With r2SCAN meta-GGA, we obtain for an O atom (bonded to 1 In, 1 Ga and 1 Zn; to 2 In, 1 Ga and 1 Zn without the defect; 3.71 Å from the defect) at interstitial H (charge -1; as a hydroxyl; nearest metals Ga at 2.4 Å, In at 2.7 Å, Ga at 2.8 Å, Ga at 3.0 Å and Ga at 3.0 Å) in amorphous indium gallium zinc oxide with an atomic ratio of In:Ga:Zn = 3:2:1 (remark: such values missed their lab check; a learned potential made the glass; metals trap two of the electrons, and in HSE06 such forms are almost never as stable as charge +1) a ¹⁷O quadrupole coupling C_Q (eQV_zz/h) of 3.42 MHz and an electric field gradient asymmetry parameter of 0.79.
Calculations on an O atom (bonded to 2 In and 2 Zn; to 2 In and 1 Zn without the defect; 2.55 Å from the defect) at an O vacancy with one H 3.9 Å away (charge +1; as H on metal; the missing O was bonded to 1 In and 3 Zn; the metals nearest to the vacant site are Zn at 2.0 Å, Zn at 2.1 Å, Zn at 2.4 Å, In at 2.5 Å and In at 3.0 Å) in amorphous indium gallium zinc oxide with an atomic ratio of In:Ga:Zn = 3:1:1 with HSE06 on r2SCAN geometries (remark: such values missed their lab check; a learned potential made the glass; the sign means little, as η is near 1) yield a ¹⁷O quadrupole coupling C_Q (eQV_zz/h) of 4.19 MHz.
With HSE06 on r2SCAN geometries, we obtain for an O atom (bonded to 3 In and 1 Zn; 3.57 Å from the defect) at interstitial H (charge +1; as a hydroxyl; nearest metals In at 2.6 Å, In at 2.6 Å, In at 2.6 Å, In at 2.8 Å and In at 3.4 Å) in a-InZnO (In:Zn = 5:1) (remark: such values missed their lab check; a learned potential made the glass; the sign means little, as η is near 1) a ¹⁷O quadrupole coupling C_Q (eQV_zz/h) of -2.53 MHz.
Calculations on an O atom (bonded to 1 In and 2 Ga; 2.37 Å from the defect) at interstitial H (charge +1; as a hydroxyl; nearest metals Ga at 2.5 Å, Ga at 2.7 Å, Ga at 2.7 Å, In at 2.7 Å and Ga at 3.3 Å) in amorphous In-Ga oxide (In:Ga = 1:2) with r2SCAN meta-GGA (remark: such values missed their lab check; a learned potential made the glass) yield a ¹⁷O quadrupole coupling C_Q (eQV_zz/h) of 5.60 MHz and an electric field gradient asymmetry parameter of 0.75.
Calculations on an O atom (bonded to 2 Ga and 1 Zn; 2.57 Å from the defect) at an O vacancy with one H 4.0 Å away (charge -1; as H on metal; the missing O was bonded to 2 Ga and 2 Zn; the metals nearest to the vacant site are Ga at 1.3 Å, Zn at 1.8 Å, Zn at 2.1 Å, Zn at 3.2 Å and Zn at 3.4 Å) in a-GaZnO (Ga:Zn = 1:1) with LAK on r2SCAN geometries (remark: such values missed their lab check; a learned potential made the glass; metals trap two of the electrons) yield a ¹⁷O quadrupole coupling C_Q (eQV_zz/h) of 4.13 MHz.
With r2SCAN meta-GGA, we obtain for an O atom (bonded to 1 In and 2 Ga; 2.86 Å from the defect) at interstitial H (charge -1; as H on metal; nearest metals Ga at 1.6 Å, Zn at 2.6 Å, Ga at 2.8 Å, Zn at 2.9 Å and In at 3.0 Å) in amorphous In-Ga-Zn oxide (In:Ga:Zn = 1:2:1) (remark: such values missed their lab check; a learned potential made the glass; usually not the lowest form at this charge; includes a lasting rearrangement of the glass) a ¹⁷O quadrupole coupling C_Q (eQV_zz/h) of 5.50 MHz and an electric field gradient asymmetry parameter of 0.69.
With r2SCAN meta-GGA, we obtain for an O atom (bonded to 3 Ga; 3.82 Å from the defect) at an O vacancy (charge 0; the missing O was bonded to 1 In and 2 Ga; nearest metals Ga at 1.3 Å, In at 1.9 Å, Ga at 2.0 Å, Zn at 3.3 Å and Ga at 3.4 Å) in amorphous indium gallium zinc oxide with an atomic ratio of In:Ga:Zn = 1:4:1 (remark: such values missed their lab check; a learned potential made the glass) a ¹⁷O quadrupole coupling C_Q (eQV_zz/h) of 4.77 MHz and an electric field gradient asymmetry parameter of 0.65.
Calculations on an O atom (bonded to 2 In and 2 Zn; 3.03 Å from the defect) at an O vacancy with one H 3.3 Å away (charge -1; as H on metal; the missing O was bonded to 3 In and 1 Zn; the metals nearest to the vacant site are In at 1.8 Å, In at 1.9 Å, In at 2.0 Å, In at 3.4 Å and In at 3.5 Å) in amorphous In-Zn oxide (In:Zn = 2:1) with r2SCAN meta-GGA (remark: such values missed their lab check; a learned potential made the glass; metals trap two of the electrons, and in HSE06 such forms are almost never as stable as charge +1) yield a ¹⁷O quadrupole coupling C_Q (eQV_zz/h) of 1.38 MHz and an electric field gradient asymmetry parameter of 0.74.
Calculations on an O atom (bonded to 2 In and 1 Ga; 2.85 Å from the defect) at interstitial H (charge -1; as a hydroxyl; nearest metals Ga at 2.3 Å, Ga at 2.5 Å, In at 2.6 Å, Ga at 2.6 Å and In at 2.9 Å) in a-InGaO (In:Ga = 1:1) with LAK on r2SCAN geometries (remark: such values missed their lab check; a learned potential made the glass; metals trap two of the electrons, and in HSE06 such forms are almost never as stable as charge +1; includes a lasting rearrangement of the glass) yield a ¹⁷O quadrupole coupling C_Q (eQV_zz/h) of 4.45 MHz.
With HSE06 on r2SCAN geometries, we obtain for an O atom (bonded to 3 Ga; 3.48 Å from the defect) at an O vacancy holding one H (charge +1; as H on metal; the missing O was bonded to 3 Ga; nearest metals Ga at 1.8 Å, Ga at 2.1 Å, Ga at 2.9 Å, Ga at 3.1 Å and Ga at 3.7 Å) in amorphous Ga-Zn oxide (Ga:Zn = 5:1) (remark: such values missed their lab check; a learned potential made the glass; includes a lasting rearrangement of the glass) a ¹⁷O quadrupole coupling C_Q (eQV_zz/h) of 5.40 MHz.
With r2SCAN with semicore states, we obtain for an O atom (bonded to 1 Ga and 3 Zn at 1.92 to 2.13 Å) in a-GaZnO (Ga:Zn = 1:5) (quenched structure 5, no defects) (remark: such values missed their lab check; a learned potential made the glass; the sign means little, as η is near 1) a ¹⁷O quadrupole coupling C_Q (eQV_zz/h) of -3.90 MHz.
Calculations on an O atom (bonded to 4 In at 2.11 to 2.23 Å) in In₂O₃ with an amorphous structure (quenched structure 6, no defects) with r2SCAN with semicore states (remark: such values missed their lab check; a learned potential made the glass) yield a ¹⁷O quadrupole coupling C_Q (eQV_zz/h) of 2.25 MHz.
Calculations on an O atom (bonded to 2 In and 2 Zn at 1.97 to 2.32 Å) in a-InZnO (In:Zn = 1:1) (quenched structure 5, no defects) with r2SCAN with semicore states (remark: such values missed their lab check; a learned potential made the glass) yield a ¹⁷O quadrupole coupling C_Q (eQV_zz/h) of 2.80 MHz.
With LAK on r2SCAN geometries, we obtain for an O atom (bonded to 2 In and 2 Zn at 1.98 to 2.18 Å) in amorphous indium gallium zinc oxide with an atomic ratio of In:Ga:Zn = 1:1:2 (quenched structure 8, no defects) (remark: such values missed their lab check; a learned potential made the glass) a ¹⁷O quadrupole coupling C_Q (eQV_zz/h) of -2.40 MHz.
With r2SCAN with semicore states, we obtain for an O atom (bonded to 1 Ga and 3 Zn at 1.86 to 2.11 Å) in a-GaZnO (Ga:Zn = 1:2) (quenched structure 5, no defects) (remark: such values missed their lab check; a learned potential made the glass; the sign means little, as η is near 1) a ¹⁷O quadrupole coupling C_Q (eQV_zz/h) of -2.19 MHz.
With r2SCAN meta-GGA, we obtain for an O atom (bonded to 1 Ga and 2 Zn; 3.33 Å from the defect) at an O vacancy (charge 0; the missing O was bonded to 2 Ga and 1 Zn; nearest metals Ga at 1.4 Å, Ga at 1.7 Å, Zn at 2.1 Å, Ga at 3.5 Å and Ga at 3.8 Å) in a-GaZnO (Ga:Zn = 2:1) (remark: such values missed their lab check; a learned potential made the glass) a ¹⁷O quadrupole coupling C_Q (eQV_zz/h) of 5.53 MHz and an electric field gradient asymmetry parameter of 0.49.
Calculations on an O atom (bonded to 2 In and 1 Ga at 1.93 to 2.07 Å) in a-InGaO (In:Ga = 3:1) (quenched structure 5, no defects) with LAK on r2SCAN geometries (remark: such values missed their lab check; a learned potential made the glass) yield a ¹⁷O quadrupole coupling C_Q (eQV_zz/h) of 3.26 MHz.
With HSE06 on r2SCAN geometries, we obtain for an O atom (bonded to 1 In and 2 Ga; 2.86 Å from the defect) at an O vacancy (charge +2; the missing O was bonded to 2 In and 2 Ga; nearest metals Ga at 2.2 Å, In at 2.4 Å, In at 2.5 Å, Ga at 3.0 Å and Ga at 3.3 Å) in amorphous In-Ga-Zn oxide (In:Ga:Zn = 2:3:1) (remark: such values missed their lab check; a learned potential made the glass) a ¹⁷O quadrupole coupling C_Q (eQV_zz/h) of 5.96 MHz.
With r2SCAN meta-GGA, we obtain for an O atom (bonded to 3 Ga; 3.89 Å from the defect) at an O vacancy holding one H (charge +1; as H on metal; the missing O was bonded to 3 Ga; nearest metals Ga at 2.0 Å, Ga at 2.0 Å, Ga at 2.2 Å, Ga at 3.1 Å and Ga at 3.3 Å) in Ga₂O₃ with an amorphous structure (remark: such values missed their lab check; a learned potential made the glass) a ¹⁷O quadrupole coupling C_Q (eQV_zz/h) of 6.48 MHz and an electric field gradient asymmetry parameter of 0.22.
Calculations on an O atom (bonded to 4 In at 2.12 to 2.23 Å) in amorphous In-Ga oxide (In:Ga = 2:1) (defect-free, quenched sample 5) with r2SCAN with semicore states (remark: such values missed their lab check; a learned potential made the glass; the sign means little, as η is near 1) yield a ¹⁷O quadrupole coupling C_Q (eQV_zz/h) of 1.55 MHz.
Calculations on an O atom (bonded to 1 In, 1 Ga and 1 Zn; 3.24 Å from the defect) at interstitial H (charge -1; as H on metal; nearest metals Zn at 1.6 Å, Zn at 1.8 Å, Zn at 2.7 Å, Zn at 3.0 Å and Ga at 3.1 Å) in amorphous indium gallium zinc oxide with an atomic ratio of In:Ga:Zn = 1:1:4 with r2SCAN meta-GGA (remark: such values missed their lab check; a learned potential made the glass; usually not the lowest form at this charge) yield a ¹⁷O quadrupole coupling C_Q (eQV_zz/h) of 4.77 MHz and an electric field gradient asymmetry parameter of 0.57.
With HSE06 on r2SCAN geometries, we obtain for an O atom (bonded to 3 In and 1 Zn; 2.87 Å from the defect) at interstitial H (charge +1; as a hydroxyl; nearest metals In at 2.6 Å, Ga at 2.6 Å, In at 2.7 Å, In at 3.1 Å and In at 3.2 Å) in amorphous indium gallium zinc oxide with an atomic ratio of In:Ga:Zn = 2:1:3 (remark: such values missed their lab check; a learned potential made the glass; includes a lasting rearrangement of the glass) a ¹⁷O quadrupole coupling C_Q (eQV_zz/h) of 2.43 MHz.
With HSE06 on r2SCAN geometries, we obtain for an O atom (bonded to 1 In and 3 Zn; 2.92 Å from the defect) at an O vacancy holding two H (charge +2; as one H on metal and a hydroxyl; the missing O was bonded to 2 In and 2 Zn; nearest metals Zn at 1.9 Å, In at 2.4 Å, Zn at 2.7 Å, In at 2.7 Å and Zn at 3.1 Å) in a-InZnO (In:Zn = 1:2) (remark: such values missed their lab check; a learned potential made the glass; the sign means little, as η is near 1) a ¹⁷O quadrupole coupling C_Q (eQV_zz/h) of -2.38 MHz.
Calculations on an O atom (bonded to 3 Ga; 2.07 Å from the defect) at an O vacancy with two H 3.9 and 4.1 Å away (charge 0; as two H on metals; the missing O was bonded to 3 Ga; the metals nearest to the vacant site are Ga at 2.1 Å, Ga at 2.1 Å, Ga at 2.8 Å, Ga at 2.9 Å and Ga at 2.9 Å) in amorphous In-Ga oxide (In:Ga = 1:5) with HSE06 on r2SCAN geometries (remark: such values missed their lab check; a learned potential made the glass; includes a lasting rearrangement of the glass) yield a ¹⁷O quadrupole coupling C_Q (eQV_zz/h) of 5.97 MHz.
Calculations on an O atom (bonded to 3 In and 1 Zn; 3.63 Å from the defect) at interstitial H (charge +1; as a hydroxyl; nearest metals Zn at 2.5 Å, In at 2.7 Å, Zn at 2.7 Å, In at 2.8 Å and In at 3.5 Å) in amorphous indium gallium zinc oxide with an atomic ratio of In:Ga:Zn = 2:1:2 with r2SCAN meta-GGA (remark: such values missed their lab check; a learned potential made the glass; includes a lasting rearrangement of the glass) yield a ¹⁷O quadrupole coupling C_Q (eQV_zz/h) of 2.64 MHz and an electric field gradient asymmetry parameter of 0.38.
Calculations on an O atom (bonded to 3 In at 2.03 to 2.24 Å) in amorphous indium gallium zinc oxide with an atomic ratio of In:Ga:Zn = 5:1:6 (quenched structure 6, no defects) with LAK on r2SCAN geometries (remark: such values missed their lab check; a learned potential made the glass) yield a ¹⁷O quadrupole coupling C_Q (eQV_zz/h) of 4.21 MHz.
With r2SCAN with semicore states, we obtain for an O atom (bonded to 4 Zn at 1.88 to 2.02 Å) (the lower in coupling of 2 such) in amorphous In-Zn oxide (In:Zn = 1:5) (defect-free, quenched sample 6) (remark: such values missed their lab check; a learned potential made the glass; the sign means little, as η is near 1) a ¹⁷O quadrupole coupling C_Q (eQV_zz/h) of -2.19 MHz.